{"formula": "reaction Rh(hfac)(CO)2* → Rh(hfac)(CO)* + CO* on Rh(111) precovered with 7.6 O per nm²", "case": "1.57 nm² cell, hfac: hexafluoroacetylacetonate", "xc": "rev-vdW-DF2", "remark": "the layer has a lower arrangement that the search missed; the layer rearranges into a higher form than its reference, and a lower one may exist; the search may have missed a lower arrangement of the layer", "Rh-C distance in the transition state (breaking bond) [Å]": 2.76, "magnitude of the transition state's imaginary frequency (rigid slab) [cm-1]": 193, "net Bader charge on the adsorbate in the transition state [e]": -0.12, "zero-point correction to the forward barrier [eV]": -0.03}
{"formula": "bixbyite In2O3", "sg": "Ia-3", "case": "interstitial F, net spin 1 μB at charge 0 and 0 μB at charge -1", "xc": "DD-r²SCAN", "remark": "such values missed their lab check", "relaxation energy (charge -1, from the geometry of charge 0) [eV]": 1.75}
{"formula": "alpha-Ge", "case": "Bi–S defect pair (Bi_Ge–S_Ge), at the measured lattice, charge -1, atom: S with 3 Ge at 2.27 to 2.84 Å, part of the defect", "xc": "PBEsol ΔSCF on r²SCAN geometries", "remark": "such values missed their lab check, which had only other elements; one k-point can split like atoms by about 0.3 eV; less sure, as charge may have moved towards the hole", "core-level S 2p binding-energy shift (relative to S on Ge's site at charge 0) [eV]": -0.91}
{"formula": "ordered Hf0.5Zr0.5O2", "sg": "Pc", "case": "Al–Sc defect pair (Al_Zr–Sc_Hf), polar orthorhombic phase, Hf and Zr in alternate (001) planes, charge -1, spin 1/2, about C1 symmetry, nucleus: Zr with 7 O at 2.01 to 2.41 Å, 2.41 Å from the atom with the most spin", "xc": "r²SCAN on HSE06 geometries", "remark": "this charge is never the stable one", "quadrupole coupling eQVzz/h of ⁹¹Zr [MHz]": -33.7, "net spin on the atom (in its Voronoi cell) [electrons]": -0.011}
{"formula": "the aqueous cleavage of the Si-H bond of SiH2(NH2)-H (a cluster model of hydrogen-rich nitride or polysilazane) by HF2⁻", "case": "3 further explicit waters, etchant at 1 mol/L, associative path", "xc": "ωB97M-V/SMD//B3LYP-D4", "remark": "this method missed its lab check; probably overstates the barrier, as another protonated group would leave first", "Gibbs energy barrier at 25 °C (largest rise from the reactants or any minimum reached first) [kJ/mol]": 65.3, "log10 of the Eyring rate per bond in s⁻¹ (25 °C, 1 mol/L of etchant)": 1.4}
{"formula": "TiO2", "sg": "P42/mnm", "case": "rutile-type structure, in tension along [100], other stresses relaxed", "xc": "PBEsol", "remark": "past the first instability in r2SCAN", "true tensile stress (at 2.5% tensile strain) [GPa]": 3.60, "true tensile stress (at 5% tensile strain) [GPa]": 7.60, "true tensile stress (at 7.5% tensile strain) [GPa]": 11.9, "true tensile stress (at 10% tensile strain) [GPa]": 16.0, "true tensile stress (at 12.5% tensile strain) [GPa]": 20.0, "true tensile stress (at 15% tensile strain) [GPa]": 23.4}
{"formula": "vacancy-compensated Hf-doped Al0.75Sc0.25N in the layered hexagonal phase, kept flat, with 6.25% Hf and 2.08% vacancies per cation site", "case": "in-plane lattice fixed to that of wurtzite (0001) at -2% biaxial strain, one Al32Sc12Hf3N48 special quasirandom structure", "xc": "HSE06 on r²SCAN+rVV10 geometries", "remark": "not checked against measurements", "highest filled level relative to the wurtzite film's (aligned at the anions) [eV]": 0.57, "lowest empty level relative to the wurtzite film's (aligned at the anions) [eV]": -0.25}
{"formula": "amorphous oxide with a metal composition of In:Ga:Zn = 3:1:1", "case": "In atom (bonded to 5 O at 2.06 to 2.22 Å), pristine, quenched model 7", "xc": "r²SCAN", "remark": "such values missed their lab check, which had only other elements; a learned potential made the glass", "quadrupole coupling C_Q of ¹¹⁵In [MHz]": 292, "field-gradient asymmetry η": 0.60}
{"formula": "gaseous W(OSiH2OSiH2OSiH2OSiH2Cl)Cl4", "xc": "ωB97X-D3(BJ)", "dipole moment [D]": 3.38}
{"formula": "anatase-phase TiO2 with 1 Ti replaced by Sc and 1 O replaced by Cl in a cell of 16 formula units", "case": "stress-free, lowest-energy arrangement identified", "xc": "HSE06 on r²SCAN+rVV10 geometries", "remark": "the same calculation in r2SCAN+rVV10 missed its lab check; the rutile cell can't hold a distortion that may lower it; these methods wrongly put other TiO2 phases below rutile", "energy relative to the rutile phase [meV per formula unit]": -48.0}
{"formula": "silicon-rich hydrogenated amorphous silicon nitride (SiN:H) with 13% H (modelled as Si52N56H16)", "case": "reaction Si-H + NH3 → Si-NH2 + H2 of one molecule with one Si-H bond, at one 1.49 Å bond picked for a low transition state, with the attacked Si bonded to 2 H and 2 N, and the leaving H to 1 Si", "xc": "PBE0-D3(BJ) on r²SCAN+rVV10 geometries", "remark": "barely checked against measurements; the glass is a bond-switching model; other bonds change too; probably about 0.2 eV too low, to judge by coupled cluster on molecules", "transition-state energy (relative to the free gas and the empty glass) [eV]": 0.69, "activation barrier (from the molecule's lowest state beside the bond) [eV]": 1.00}
{"formula": "hydroxylated β-Ga2O3(010) (5.8 terminal OH/nm², 5.8 bridging OH/nm²)", "case": "C atom (in C9H21O3Ti; bonded to H, O and 2 C; C-O 1.41 Å, C-C 1.52 Å) of the adsorbed product of the step O-H* + Ti(OiPr)4 → O-Ti(OiPr)3* + iPrOH, surface coverage 0.73 nm⁻²", "xc": "PBEsol ΔSCF on r²SCAN+rVV10 geometries", "remark": "its lab check passed, but had no case like this; the product may have lower forms", "core-level C 1s binding energy (from the vacuum level of the adsorbate-free surface, calibrated to one measured line) [eV]": 291.96}
{"formula": "baddeleyite-type HfO2", "case": "C–Zr defect pair (C_O–Zr_Hf), charge -1, spin 1/2, on the O site with 4 Hf at a mean 2.20 Å, about C1 symmetry, nucleus: O with 3 Hf at 2.04 to 2.15 Å, 2.92 Å from the atom with the most spin", "xc": "r²SCAN on HSE06 geometries", "remark": "this charge is never the stable one; in a test radical the isotropic part was over 25% off the all-electron value", "isotropic ¹⁷O hyperfine coupling a [MHz]": -8.51, "axial ¹⁷O hyperfine coupling b (A∥ = a + 2b) [MHz]": -4.03}
{"formula": "zinc-blende SiGe", "sg": "F-43m", "case": "interstitial F next to interstitial O, an ordered alloy, charge +1, Cs symmetry", "xc": "r²SCAN", "bond length O-Si (at the defect, 64-site cell, one k-point) [Å]": 1.608, "bond length F-Si (at the defect, 64-site cell, one k-point) [Å]": 1.667, "net spin moment [μB]": 0}
{"formula": "clean Si(111)-2×2 with adatoms", "case": "band of the bend of SiH bonded to four Si (2 modes per cell) at the reacting site after the step BH3(g) → BH2* + H* (at an adatom and the nearest rest atom (bare Si and bare Si)), 1.5 nm² cell", "xc": "r²SCAN+rVV10", "remark": "not checked against measurements; the product may have lower forms", "infrared intensity (per cell, field normal to the surface) [km/mol]": 0.0}
{"formula": "attack of F⁻(aq) that cleaves the Sn–O linkage in SnF3–OSi(OH)3 (a molecular model of tin silicate)", "case": "with 3 extra explicit water molecules and 1 M etchant, route where the new group first attaches to the metal", "xc": "LC-ωPBE-D3(BJ)/SMD//B3LYP-D4", "remark": "this method missed its lab check; no saddle was found, so a constrained structure stands in for it; includes the metal's uptake of water; the metal may hold too few waters; forms with a further bridge, which can be much lower, were left out", "Gibbs energy of the third transition state relative to the separated reactants (Sn-O breaks, 25 °C) [kJ/mol]": -87.7}
{"formula": "H3O⁺-promoted hydrolysis of the Si–N bond of the Si3N4 model cluster Si(NH2)2(OH)-NHSiH3 in water", "case": "2 additional explicit H₂O, etchant at 1 mol L⁻¹, associative reaction path", "xc": "ωB97M-V/C-PCM//B3LYP-D4", "remark": "this method missed its lab check; probably overstates the barrier, as another protonated group would leave first; ωB97M-V's Si-N barriers are far below those from measured etch rates", "Gibbs energy barrier at 25 °C (largest rise from the reactants or any minimum reached first) [kJ/mol]": 57.5, "log10 of the Eyring rate per bond in s⁻¹ (25 °C, 1 mol/L of etchant)": 2.7}
{"formula": "all-amorphous HfO2-on-Al2O3 stack", "case": "O atom (bonded to 1 H at 1.02 Å and 2 Al at 1.77 to 1.83 Å; bonded to the added H; 4.1 Å into the amorphous Al2O3 from the interface) at interstitial H (charge +1; 4.9 Å into the amorphous Al2O3 from the interface) in a stack", "xc": "r²SCAN ΔSCF on HSE06 geometries", "remark": "atoms' shifts narrowly missed their lab check; one small model of the interface", "core-level O 1s binding-energy shift (relative to the mean line inside the amorphous Al2O3 without the defect) [eV]": 1.60}
{"formula": "baddeleyite (ZrO2)", "case": "C–Sc defect pair (C_O–Sc_Zr), charge 0, spin 1/2, on the O site with 3 Zr at a mean 2.09 Å, about C1 symmetry, nucleus: O with 3 Zr at 2.01 to 2.11 Å, 2.82 Å from the atom with the most spin", "xc": "HSE06", "remark": "this charge is never the stable one", "net p spin on the atom (in its PAW sphere) [electrons]": 0.011}
{"formula": "fluorinated MgO(111), with 13.1 bridging F per nm²", "case": "recoil ejection of MgF3 from the surface, kick along the outward normal to the group MgF3 as a whole with ligands that it shared with its neighbours, which has 3 Mg-O and 6 F-Mg bonds to the surface and whose Mg lies 0.96 Å below the highest atom, 0.91 nm² cell at 0 K, one trajectory after a recoil of 19.11 eV", "xc": "r²SCAN molecular dynamics", "largest displacement in the slab (as the MgF3 comes clear) [Å]": 0.23}
{"formula": "amorphous Ta3N5", "case": "one H2 molecule, at one cell's bottleneck, in a ring of 4 Ta and 4 N atoms, centred 1.98 Å from the nearest atom of the undisturbed glass, closest contact H to N 1.89 Å, at the transition state", "xc": "r²SCAN+rVV10", "remark": "a learned potential made the glass; for the intact gas, which may also react with the glass", "harmonic wavenumber of the guest with the glass held still (highest mode) [cm-1]": 4010, "harmonic wavenumber of the guest with the glass held still (2nd highest mode) [cm-1]": 1080, "harmonic wavenumber of the guest with the glass held still (3rd highest mode) [cm-1]": 930, "harmonic wavenumber of the guest with the glass held still (4th highest mode) [cm-1]": 720, "harmonic wavenumber of the guest with the glass held still (5th highest mode) [cm-1]": 600}
{"formula": "parallel bilayer of GaSe-type InS on ZrSe2 in AbC CaaC stacking", "case": "sites labeled bottom to top, uppercase for anions and lowercase for cations, strained to the same lattice parameter", "xc": "LDA", "remark": "not checked against measurements", "energy relative to AbC AbbA stacking [meV per unit cell]": 80.73, "interlayer spacing between the facing atomic planes [Å]": 3.508, "electrostatic potential step (vacuum above minus below) [mV]": 115.1}
{"formula": "W2C", "sg": "P-31m", "case": "Pt solute, chemical potentials bounded by the elemental phases or spontaneous vacancy formation, competing compounds not considered", "xc": "r²SCAN", "remark": "this method missed its lab check", "equilibrium activation energy of diffusion by W vacancies, from its most stable site (W-rich) [eV]": 4.00, "equilibrium activation energy of diffusion by W vacancies, from its most stable site (C-rich) [eV]": 3.96}
{"formula": "amorphous oxide with a metal composition of In:Ga:Zn = 5:1:3", "case": "In atom (with a share of the trapped electrons; neighbours O at 2.10, 2.17, 2.21 and 2.33 Å; nearest metal In at 2.90 Å; 1.83 Å from the defect) at an O vacancy with one H 2.5 Å away (charge -1; as H on metal; the missing O was bonded to 3 In and 1 Zn; the metals nearest to the vacant site are In at 1.6 Å, In at 1.8 Å, Zn at 2.7 Å, In at 2.7 Å and In at 3.3 Å)", "xc": "LAK ΔSCF on r²SCAN geometries", "remark": "not checked against measurements; a learned potential made the glass; metals trap two of the electrons, and in HSE06 such forms are almost never as stable as charge +1; without the cell's charged background, about 0.2 eV higher per unit of positive charge", "core-level In 3d binding-energy shift (relative to its element's mean in the defect-free film) [eV]": -0.29}
{"formula": "amorphous In-Ga oxide (In:Ga = 1:2)", "case": "O atom (bonded to 1 In and 3 Ga; to 3 Ga without the defect; 3.89 Å from the defect) at an O vacancy holding one H (charge -1; as H on metal; the missing O was bonded to 1 In and 3 Ga; nearest metals Ga at 1.7 Å, Ga at 1.9 Å, Ga at 2.2 Å, In at 2.5 Å and Ga at 3.4 Å)", "xc": "LAK on r²SCAN geometries", "remark": "such values missed their lab check; a learned potential made the glass; it may ionize in a larger cell; metals trap two of the electrons, and in HSE06 such forms are almost never as stable as charge +1", "quadrupole coupling C_Q of ¹⁷O [MHz]": 3.03}
{"formula": "cubic BN (F-43m) with Ge on 6.25% of the B sites (5.3×10²¹ cm⁻³)", "case": "periodic array of neutral dopants, at the undoped r2SCAN lattice, no spin-orbit coupling", "xc": "HSE06 on r²SCAN geometries", "remark": "not checked against measurements", "shift of the valence band edge on doping (aligned at the host's cores) [eV]": -0.152, "spectral weight kept by the valence band edge [%]": 96, "share of the valence band edge on Ge [%]": 1.9, "shift of the conduction band edge on doping (aligned at the host's cores) [eV]": -0.584, "spectral weight kept by the conduction band edge [%]": 97, "share of the conduction band edge on Ge [%]": 16}
{"formula": "Ga-Zn-O in the amorphous phase (Ga:Zn at. ratio 1:1)", "case": "O atom (bonded to 3 Ga and 1 Zn at 1.87 to 2.27 Å), pristine, quenched model 4", "xc": "r²SCAN", "remark": "such values missed their lab check; a learned potential made the glass", "quadrupole coupling C_Q of ¹⁷O [MHz]": 3.09, "field-gradient asymmetry η": 0.36}
{"formula": "Ni(cyclo[C(CHCH3)CHCHCHCH]) adsorbed on Ni/Si-terminated NiSi(010) (axes b < a < c)", "xc": "RPBE//rev-vdW-DF2", "remark": "the same calculation in rev-vdW-DF2 missed its lab check; a bond is so stretched that an adsorbate may be little more than its pieces", "formation energy (against Ni(s), CH4(g) and H2(g)) [eV]": 7.44}
{"formula": "formation of neutral [Mg(C5H7O2)(OH)(H2O)3] and H⁺ from the [Mg(C5H7O2)(H2O)4]⁺ cation in water", "case": "ligand, in any protonation state: acetylacetonate", "xc": "PBE0-D3(BJ)/SMD//B3LYP-D4 with no outer waters and a literature proton hydration energy", "remark": "the same calculation in ωB97M-V/SMD missed its lab check; the method's mean absolute error on like measurements is 4.1 log units", "pKa at 25 °C": 15.5}
{"formula": "2H-AlN", "case": "Si–Y defect pair (Si_Al–Y_Al), charge +1, atom: N with 1 Si at 1.73 Å, 2 Al at 1.90 to 1.92 Å and 1 Y at 2.20 Å, 1.7 Å from the defect", "xc": "HSE06 ΔSCF on r²SCAN geometries", "remark": "such values missed their lab check", "core-level N 1s binding-energy shift (relative to the perfect crystal) [eV]": 0.66}
{"formula": "the fourth intermediate in the aqueous cleavage of the Si-N bond of Si(NH2)F2-NHSiH3 (a cluster model of silicon nitride) by HO2⁻ (keeping its O-O bond)", "case": "3 further explicit waters, etchant at 1 mol/L, associative path; at this point: adduct", "xc": "B3LYP-D4/C-PCM", "Si-N distance (bond to the leaving group) [Å]": 1.984}
{"formula": "amorphous oxide with a metal composition of In:Ga:Zn = 1:4:1", "case": "O atom (bonded to 3 Ga at 1.84 to 1.91 Å) (the 2nd highest in coupling of 3 such), pristine, quenched model 4", "xc": "HSE06 on r²SCAN geometries", "remark": "such values missed their lab check; a learned potential made the glass", "quadrupole coupling C_Q of ¹⁷O [MHz]": 6.26}